formula, space group, functional, result
BiLa2H2I, #164, DFT (r2SCAN), energy above hull 53 meV/atom; cohesive energy 3.80 eV/atom; density 6.98 g/cm³; formation energy with spin-orbit coupling -1.113 eV/atom
intermetallic YV2Co10, #71, DFT (r2SCAN), site moments (Y) -0.23 μB; site moments (V) -0.34 μB
C18H14N2O3S, #2, r2SCAN+rVV10, electron mass (at 21° from [1−10]) 3.5 m_e; electron mass (at 5° from [01−1]) 9.7 m_e; electron mass (at 15° from [111]) 20 m_e
C7H11NO4S, #2, r2SCAN+rVV10, formation energy -0.46 eV per atom
C11H17F3N2O2, #2, r2SCAN+rVV10, energy above hull 231 meV/atom; cohesive energy 4.49 eV/atom; density 1.44 g/cm³
intermetallic SrMg2Ga, #129, DFT (r2SCAN), colour CIELAB (L*) 86; colour CIELAB (a*) -3; colour CIELAB (b*) -1; colour CIELAB (C*) 3
gallium bismuth arsenide (Ga4BiAs3), #38, r2SCAN+rVV10, permittivity at 633 nm (ε1) 17; permittivity at 633 nm (ε2) 10
intermetallic Sc3FeZn2, #123, DFT (r2SCAN), net magnetic moment 0.14 μB per atom
fluorite-type TbH2, -, DFT (r2SCAN), colour CIELAB (L*) 52; colour CIELAB (a*) -10; colour CIELAB (b*) -15; colour CIELAB (C*) 18
V4Co5, I4/mmm, DFT (r2SCAN), plasma frequency 2.12 eV; rms Fermi velocity 1.66 ×10⁵ m/s; resistivity times mean free path 20.4 ×10⁻¹⁶ Ω m²; lowest plasma frequency 1.89 eV; highest plasma frequency 2.50 eV; resistivity times mean free path along best axis 16.3 ×10⁻¹⁶ Ω m²
IrPTe, Pbca, r2SCAN shifted to the HSE06 gap, refractive index at 589 nm (along a) 4.78; refractive index at 589 nm (along b) 4.53; refractive index at 589 nm (along c) 5.04
Ni7VSb2As2, #139, DFT (r2SCAN), site moments (V) 0.60 μB